{"formula": "Sc3Sb2Se", "sg": "Immm, no. 71", "xc": "r²SCAN+SOC", "average DOS within approximately ±0.2 eV of the Fermi level [states/eV per atom]": 0.371}
{"formula": "Ti2Pd", "sg": "P4/nmm, no. 129", "xc": "DFT-PBEsol", "average DOS within approximately ±0.2 eV of the Fermi level [states/eV per atom]": 1.396, "ħω_p (directional average) [eV]": 3.679, "basal-plane Drude plasma energy ħω_p [eV]": 4.197, "orientationally averaged ρλ figure of merit [10⁻¹⁶ Ω m²]": 9.553, "basal-plane resistivity scaling figure of merit (ρ0λ) [10⁻¹⁶ Ω m²]": 7.263, "ρλ along the c-axis [10⁻¹⁶ Ω m²]": 25.85}
{"formula": "CoLi7", "sg": "I4/mmm, no. 139", "xc": "optB86b-vdW", "average DOS within approximately ±0.2 eV of the Fermi level [states/eV per atom]": 0.593, "spin polarization near EF [%]": -33.66, "largest atomic spin magnetic moment [Bohr magnetons]": 1.532}
{"formula": "ZnRuGa", "sg": "Pmmm", "xc": "DFT-PBEsol", "average DOS within approximately ±0.2 eV of the Fermi level [states/eV per atom]": 0.490, "average Fermi velocity [10⁵ m/s]": 5.890, "arithmetic mean of the Voigt and Reuss shear moduli [GPa]": 62.85, "Young's modulus (Voigt–Reuss–Hill average) [GPa]": 163.6, "ħω_p (directional average) [eV]": 5.952, "orientationally averaged ρλ figure of merit [10⁻¹⁶ Ω m²]": 10.42}
{"formula": "NbMo5", "sg": "Cmmm, no. 65", "xc": "DFT-HSE06", "average DOS within approximately ±0.2 eV of the Fermi level [states/eV per atom]": 0.410, "arithmetic mean of the Voigt and Reuss shear moduli [GPa]": 127.9, "Young's modulus (Voigt–Reuss–Hill average) [GPa]": 331.5, "ν_VRH": 0.296, "polycrystalline longitudinal sound velocity [km/s]": 6.622, "transverse sound velocity vt of the polycrystalline aggregate [km/s]": 3.566}
{"formula": "Lu5N4", "sg": "R-3m", "case": "on the lattice of Sc5N4", "xc": "r²SCAN+D3(BJ)-ATM", "average DOS within approximately ±0.2 eV of the Fermi level [states/eV per atom]": 0.274}
{"formula": "WRuRhPt", "sg": "Pmmm, no. 47", "case": "on the lattice of NbRuRhPt", "xc": "DFT-HSE06", "average DOS within approximately ±0.2 eV of the Fermi level [states/eV per atom]": 0.529, "average Fermi velocity [10⁵ m/s]": 5.291}
{"formula": "NiAgIn4", "sg": "P4/mmm, no. 123", "xc": "r²SCAN-L", "average DOS within approximately ±0.2 eV of the Fermi level [states/eV per atom]": 0.380}
{"formula": "MnCoZn4", "sg": "P4/mmm", "xc": "DFT-r2SCAN", "remark": "doubtful: the cell isn't fully relaxed", "average DOS within approximately ±0.2 eV of the Fermi level [states/eV per atom]": 0.407, "spin polarization near EF [%]": -35.62, "largest atomic spin magnetic moment [Bohr magnetons]": 3.940}
{"formula": "HfTa2W3", "sg": "Cmm2, no. 35", "case": "on the lattice of TiTa2W3", "xc": "r²SCAN+SOC", "average DOS within approximately ±0.2 eV of the Fermi level [states/eV per atom]": 0.840}
{"formula": "RhPtAs", "sg": "F-43m, no. 216", "xc": "vdW-DF2", "average DOS within approximately ±0.2 eV of the Fermi level [states/eV per atom]": 0.798, "average Fermi velocity [10⁵ m/s]": 2.921}
{"formula": "Cr2Mn3Al", "sg": "P4/mmm, no. 123", "case": "at 10 GPa", "xc": "DFT-r2SCAN", "average DOS within approximately ±0.2 eV of the Fermi level [states/eV per atom]": 0.488}